Calculated properties

| formula | case | functional | remark | 0 K thermochemical limit for the reaction [eV] |
|---|---|---|---|---|
| gas-phase dissociative electron attachment e⁻ + 2-C4F6 → CF3CC + CF3⁻ | parent molecule: hexafluoro-2-butyne | CCSD(T)//ωB97X-D3(BJ) | not checked against measurements | 3.57 |
| gas-phase dissociative ionization e⁻ + BMeBr2 → BBr2⁺ + CH3 + 2 e⁻ | - | ωB97M-V//ωB97X-D3(BJ) | not checked against measurements | 11.58 |
| electron-attachment-induced dissociation of gaseous SnCl₄(thf) into Cl and a loose complex of fragments with overall formula SnCl₃(thf)⁻ | thf: tetrahydrofuran | B2GP-PLYP-D3(BJ)//ωB97X-D3(BJ) | not checked against measurements | -0.38 |
| gas-phase dissociative electron attachment e⁻ + CF3C≡CF → CF3CC⁻ + F | parent molecule: tetrafluoropropyne | r²SCAN-D4//ωB97X-D3(BJ) | not checked against measurements | 1.70 |
| gas-phase dissociative electron attachment e⁻ + styrene → Ph + C2H3⁻ | - | B2GP-PLYP-D3(BJ)//ωB97X-D3(BJ) | not checked against measurements | 4.36 |
| I⁻ + Ni(NH₂)⁺ ion-pair channel of gas-phase NiI(NH₂) under electron impact | - | CCSD(T)//ωB97X-D3(BJ) | not checked against measurements | 7.63 |
| O⁻ + SiI⁺ ion-pair channel of gas-phase SiOI under electron impact | - | r²SCAN-D4//ωB97X-D3(BJ) | not checked against measurements | 11.70 |
| gas-phase dissociative electron attachment e⁻ + HfF(NMe2)3 → Hf(NMe2)3⁻ + F | - | ωB97M-V//ωB97X-D3(BJ) | not checked against measurements | 7.03 |
| gas-phase dissociative ionization e⁻ + GaMeEt → GaEt⁺ + CH3 + 2 e⁻ | - | PBE0-D3(BJ)//ωB97X-D3(BJ) | not checked against measurements | 8.77 |
| Br⁻ + IrO⁺ ion-pair channel of gas-phase IrOBr under electron impact | - | ωB97M-V//ωB97X-D3(BJ) | not checked against measurements | 9.44 |
| gas-phase dissociative ionization e⁻ + MeSO3H → SO2(OH)⁺ + CH3 + 2 e⁻ | parent molecule: methanesulfonic acid | CCSD(T)//ωB97X-D3(BJ) | not checked against measurements | 12.82 |
| dissociation of an isolated CFBrI₂ molecule into CFBrI and I⁻ upon capture of a free electron | - | CCSD(T)//ωB97X-D3(BJ) | not checked against measurements | -1.12 |